Simulation summary

Formula, Symmetry, System, Theory, Remark, Result
GaP, -, "complex formed by substitutional silicon on the gallium site and substitutional oxygen on the phosphorus site, charge -1, spin 1/2, about C1 symmetry, nucleus: P with 4 Ga at 2.35 to 2.57 Å, 5.22 Å from the atom with the most spin", r²SCAN on HSE06 geometries, this charge is never the stable one, net spin on the atom (in its Voronoi cell) 0.057 electrons
interstitial H in the near-interface region of the Al2O3/In-terminated InAs(001) system, -, "4.5 Å into the amorphous Al2O3 from interface 2, the lower cation-terminated (001) face of InAs against Al2O3, bonded to 1 O at charge +1, bonded to 2 Al at charge -1", HSE06 hybrid DFT, one site in one model; one charge is only metastable; includes a wider rearrangement of the stack; not converged with the cell's size; its depth differs with its charge; this method missed its lab check; includes rebonding, mass-weighted displacement ΔQ between the charge states (+1/-1) 18.5 amu^½ Å
amorphous InGaZnO4 (cooled at 3 K/ps), -, "Ga atom (bonded to 4 O; 3.95 Å from the defect) at an O vacancy (charge +2; the missing O was bonded to 1 Ga and 2 Zn; nearest metals Zn at 2.2 Å, Ga at 2.7 Å, Zn at 2.8 Å, Zn at 3.0 Å and Ga at 3.5 Å)", r2SCAN meta-GGA, "not checked against measurements; a learned potential made the glass; includes a lasting rearrangement of the glass; without the cell's charged background, about 0.2 eV higher per unit of positive charge; with the core hole its sign may differ", initial-state Ga 1s binding-energy shift (relative to its element's mean in the defect-free film) -0.30 eV; initial-state Ga 1s binding-energy shift (relative to the same atom without the defect) 0.02 eV
adsorbate-free Al(111) surface, -, "ordered monolayer of the alcohol C12H26O (R-OH → RO* + ½ H2, R = dodecyl), surface density 3.63 molecules per nm², 1 in each cell", rev-vdW-DF2, not checked against measurements; a thicker slab binds a little more weakly, "reaction energy per molecule (from the uncoated surface and the gas, negative if favourable) -2.03 eV; reaction energy per area (from the uncoated surface and the gas, negative if favourable) -7.4 eV/nm²"
Zn4SeS3, P-43m, "B on S's site, an ordered alloy", r²SCAN with HSE06 band edges, -, zero phonon line (electron capture at charge 0) 1.70 eV; relaxation energy (electron capture at charge 0) 0.33 eV; mean phonon energy (electron capture at charge 0) 27 meV; lower bound on the Huang Rhys factor (electron capture at charge 0) 12.3; classical barrier to nonradiative capture (electron capture at charge 0) 1.42 eV; emission width at 300 K (electron capture at charge 0) 0.32 eV
"Si2H6* → 2 SiH3* on Cl-precovered, Si-terminated NiSi2(111) (9.5 Cl nm⁻²)", -, lateral cell area: 1.15 nm², harmonic transition-state theory on rev-vdW-DF2, "this method missed its lab check on clean surfaces' barriers; the surface itself rearranges; the layer rearranges into a higher form than its reference, and a lower one may exist; no saddle, and the path may rise further", "log10 of the forward rate constant in s⁻¹ (200 °C) -23.8; log10 of the forward rate constant in s⁻¹ (300 °C) -17.4; log10 of the forward rate constant in s⁻¹ (400 °C) -12.8; log10 of the backward rate constant in s⁻¹ (300 °C, per site at unit coverages) -6.0; log10 of the reaction probability per collision from the gas (300 °C, if the layer doesn't block it) -30.1"
tetragonal SrTiO3, "I4/mcm, No. 140", "substitutional molybdenum on the titanium site, charge +1, spin 1/2, about C1 symmetry, nucleus: O with 1 Mo at 1.89 Å, 1 Ti at 2.10 Å and 2 Sr at 2.72 to 2.73 Å, 1.89 Å from the atom with the most spin", HSE06 hybrid DFT, some of the distortion may be the host's own, isotropic ¹⁷O hyperfine coupling a 2.74 MHz; axial ¹⁷O hyperfine coupling b (A∥ = a + 2b) -1.46 MHz; quadrupole coupling eQVzz/h of ¹⁷O -0.54 MHz; field-gradient asymmetry η 0.38; net spin on the atom (in its Voronoi cell) -0.014 electrons; net s spin on the atom (in its PAW sphere) -0.001 electrons
NiCp(NO) adsorbed on Ni-terminated δ-Ni2Si(100) (axes b < a < c) precovered with 13.4 Si per nm², -, lateral cell area: 1.05 nm², optB88-vdW//rev-vdW-DF2, the same calculation in rev-vdW-DF2 missed its lab check on clean surfaces; an adsorbed state may be short-lived, adsorption energy (negative if bound) -2.96 eV
lone Si ad-atom on Au(100), -, -, DFT (PBEsol), not checked against measurements, adsorption energy from the free atom (negative if bound) -5.538 eV
bilayer of GaSe-type Ga2SeTe (Te-Ga-Ga-Se from the bottom) on ZrSe2 with its upper layer shifted 5/12 of the cell's long diagonal from AbC CbbC stacking, -, "stacking letters from the bottom up, uppercase anions and lowercase cations, common strained lattice, AbC AccA at a shift of 1/3", r²SCAN+rVV10, "not checked against measurements; rough, as the gap is nearly or fully closed", energy relative to AbC AccA stacking 11.19 meV per unit cell; interlayer spacing between the facing atomic planes 3.382 Å; electrostatic potential step (vacuum above minus below) -209.9 mV
amorphous HfO2 surface with OH at an areal density of 6.7 nm⁻², -, "N atom (in C6H18N3Zr; bonded to 2 C and Zr; one of 3 alike) of the adsorbed product of the step O-H* + Zr(NMe2)4 → O-Zr(NMe2)3* + HNMe2, 0.84 nm⁻² coverage", r²SCAN+rVV10, "one small patch, and a learned potential made the glass; the product may have lower forms", bond length N-C 1.45 Å; bond length N-Zr 2.09 Å; height above the adsorbate-free surface's top heavy atom 1.4 Å
clean InAs(110), -, "Ti atom (in Cl3Ti; bonded to 3 Cl, and to As of the surface) of the adsorbed product of the step TiCl4 → TiCl3* + Cl*, 0.64 nm⁻² coverage", r²SCAN+rVV10, the product may have lower forms, shortest bond length Ti-Cl 2.17 Å; longest bond length Ti-Cl 2.23 Å; bond length Ti-As (to the surface) 2.43 Å; height above the adsorbate-free surface's top heavy atom 1.5 Å
gaseous YCl2(OtBu)⁻, -, "doublet, anion of: (tert-butoxo)dichloroyttrium", ωB97X-D3(BJ), -, zero-point energy 3.462 eV
"Ge(100)-(2×1), with one H on each dimer atom", -, "ordered monolayer of the alkene C8H3F5 (Ge-H* + R-CH=CH2 → Ge-CH2CH2R*, R = pentafluorophenyl), 3.13 molecules per nm², 2 per cell", BEEF-vdW on rev-vdW-DF2 geometries, this kind of calculation missed its lab check; such changes were mostly too negative, "change in work function on coating (the step in the vacuum level, with no band bending) 0.60 eV"
amorphous In-Ga-Zn oxide (In:Ga:Zn = 5:1:3), -, "O atom (bonded to 2 In and 2 Zn; 3.63 Å from the defect) at an O vacancy holding one H (charge -1; as H on metal; the missing O was bonded to 1 In, 1 Ga and 1 Zn; nearest metals Zn at 1.5 Å, In at 2.1 Å, Ga at 2.5 Å, Zn at 3.3 Å and Zn at 3.4 Å)", HSE06 on r²SCAN geometries, "such values missed their lab check; a learned potential made the glass; it may ionize in a larger cell; metals trap two of the electrons, and in HSE06 such forms are almost never as stable as charge +1", quadrupole coupling C_Q of ¹⁷O 4.17 MHz
SiCl4 on the Si-terminated tetragonal WSi2(112) surface at an initial Cl coverage of 4.8 atoms/nm², -, lateral cell area: 1.24 nm², rev-vdW-DF2, this method missed its lab check on clean surfaces, adsorption energy (negative if bound) -0.26 eV; change in adsorption energy from the clean surface (positive if weaker) 0.15 eV
"substrate-free brookite-type TiO2 film ((010) orientation, 6 cation layers)", -, "indexing cell 9.2 Å × 5.4 Å × 5.1 Å, HF uptake of 2 per 47 Å² per side", r²SCAN on r²SCAN+rVV10 geometries, not checked against measurements, "surface energy (mean of both faces, relative to the crystal and free HF at 0 K) 0.01 J/m2; energy change from the bare film (per HF taken up, negative if favorable) -1.547 eV"
"In-Ga-Zn oxide (amorphous, 1:1:2 metal atomic ratio)", -, "O atom (neighbours Ga at 1.83 Å (which has 4 O), Zn at 1.98 Å (4 O), In at 2.11 Å (5 O)), melt-quench model no. 8, without defects, 1 eV smearing, energy calibration from the experimental ZnO peak position", r²SCAN with a full core hole, not checked against measurements; a learned potential made the glass, peak cross-section of the O K-edge absorption (1st of 2 peaks) 0.77 Mb; peak cross-section of the O K-edge absorption (2nd of 2 peaks) 0.85 Mb
"Y,Ta-codoped polar orthorhombic Hf0.5Zr0.5O2 (Pca2₁) with 6.25% Y and 6.25% Ta on the cation sites", -, "biaxially strained (-2%) (001) film, single Hf14Zr14Y2Ta2O64 SQS, coherent polarization reversal by exchange of the polar and nonpolar spacer layers", r²SCAN+rVV10, -, volume per cation site (at the transition state) 32.76 Å³; calculated band gap (at the transition state) 4.31 eV
"In-Ga-Zn oxide (amorphous, 3:1:1 metal atomic ratio)", -, "O atom (bonded to 3 In and 1 Zn; 2.97 Å from the defect) at an O vacancy holding two H (charge +2; as one H on metal and a hydroxyl; the missing O was bonded to 2 In and 1 Ga; nearest metals Ga at 1.7 Å, In at 2.3 Å, In at 2.9 Å, In at 3.3 Å and Zn at 3.4 Å)", r2SCAN meta-GGA, "not checked against measurements; a learned potential made the glass; includes a lasting rearrangement of the glass; without the cell's charged background, about 0.2 eV higher per unit of positive charge; with the core hole its sign may differ", initial-state O 1s binding-energy shift (relative to its element's mean in the defect-free film) 0.26 eV; initial-state O 1s binding-energy shift (relative to the same atom without the defect) 0.31 eV
"PtSSe-on-PtS2 bilayer, AbC AbC stacked, with the PtSSe layer ordered Se-Pt-S upward", -, "stacking written from the bottom layer up, anion sites capitalized, lattice mismatch fully accommodated by strain", rev-vdW-DF2 with spin-orbit coupling, not checked against measurements, valence band maximum relative to the vacuum above (at 0.23 of the way from Γ to K) -6.134 eV; share of the valence band maximum on layer 1 from the bottom 33 %; share of the valence band maximum on layer 2 from the bottom 67 %; conduction band minimum relative to the vacuum above (at 0.50 of the way from Γ to M) -5.401 eV; share of the conduction band minimum on layer 1 from the bottom 69 %; share of the conduction band minimum on layer 2 from the bottom 31 %
α-cristobalite SiO2(101) with 4.9 single silanols per nm², -, "reaction O-Al(OMe)2* + H2O → O-Al(OH)(OMe)* + MeOH (co-reactant's ligand exchange; following O-H* + Al(OMe)3 → O-Al(OMe)2* + MeOH; the grafted Al is bonded to one O and one OH of the surface), 1.63 nm² cell", HSE06-D3(BJ)//r²SCAN+rVV10, -, "calculated gap of the thin slab with its surface states (before the step) 5.99 eV; highest occupied level of the slab (before the step, relative to vacuum) -7.38 eV; lowest unoccupied level of the slab (before the step, relative to vacuum) -1.39 eV; calculated gap of the thin slab with its surface states (at the transition state) 6.25 eV; calculated gap of the thin slab with its surface states (after the step, with any gaseous product gone) 6.44 eV; highest occupied level of the slab (after the step, with any gaseous product gone, relative to vacuum) -8.16 eV"
non-crystalline In-Zn oxide of metal composition In:Zn = 1:1, -, "Zn atom (bonded to 4 O; 2.88 Å from the defect) at an O vacancy (charge +2; the missing O was bonded to 2 In and 2 Zn; nearest metals In at 2.2 Å, Zn at 2.3 Å, Zn at 2.5 Å, In at 2.7 Å and Zn at 2.9 Å)", r2SCAN meta-GGA, "not checked against measurements; a learned potential made the glass; includes a lasting rearrangement of the glass; without the cell's charged background, about 0.2 eV higher per unit of positive charge; with the core hole its sign may differ", initial-state Zn 1s binding-energy shift (relative to its element's mean in the defect-free film) -0.34 eV; initial-state Zn 1s binding-energy shift (relative to the same atom without the defect) 0.08 eV
the reaction SiH3CH3* → CH3* + SiH3* on Si-terminated CoSi2(111) precovered with 5.4 Co per nm², -, 1.12 nm² cell, harmonic transition-state theory on optB88-vdW//rev-vdW-DF2, "the same calculation in rev-vdW-DF2 missed its lab check on clean surfaces' barriers; an adsorbed state may be short-lived; it may split as it lands; only an estimate, as no saddle converged", log10 of the forward rate constant in s⁻¹ (200 °C) 2.8; log10 of the forward rate constant in s⁻¹ (300 °C) 4.3; log10 of the forward rate constant in s⁻¹ (400 °C) 5.4